| formula | space group | system | method | remark | result |
|---|---|---|---|---|---|
| ε-Fe | - | uniaxial strain ∥ [1-100]: +1% | HSEsol | - | near-Fermi-level density of states (DOS, window half-width ≈ 0.2 eV) 0.791 states/eV per atom; mean Fermi speed 5.314 10⁵ m/s; energy difference ΔE with respect to the unstrained lattice 1.887 meV per atom; longitudinal stress in uniaxial tension (+) or compression (−) 6.108 GPa |
| CoPt3Ni12 | P4/mmm | - | EAM (force field) | - | elastic modulus C44 107.8 GPa; ν (Hill average) 0.340; polycrystalline longitudinal sound velocity 4.913 km/s; polycrystalline shear wave velocity 2.417 km/s; Debye temperature from elastic wave velocities 359.9 K |
| Ti3NiS6 | R-3 | +3% uniaxial strain along [1-100], other dimensions held | r2SCAN | - | nearest-neighbor distance averaged over all atoms 2.402 angstrom; min. Ni–1NN distance 2.382 angstrom; distance from nickel to the furthest atom in its first coordination sphere 2.408 angstrom |
| MnCo2B4 | Immm | spins parallel | PBEsol | - | magnetic moment 0.22 μB per atom |
| Na3Zn | Fm-3m | - | HSE06 | - | near-Fermi-level density of states (DOS, window half-width ≈ 0.2 eV) 0.381 states/eV per atom; mean Fermi speed 9.334 10⁵ m/s |
| HfZrV2Se8 | P2/m | P = 1 GPa | HSE06+D3(BJ) | - | highest spin magnetic moment among all atomic sites 1.621 Bohr magnetons |
| Ti5MoRh4 | P4/mmm | - | MACE-MPA-0 (machine-learned potential) | without LO-TO splitting | maximum zone-center phonon frequency (no LO-TO splitting) 280 cm^-1 |
| MnSn2TaO8 | Immm | - | HSE06 | - | highest spin magnetic moment among all atomic sites 3.524 Bohr magnetons |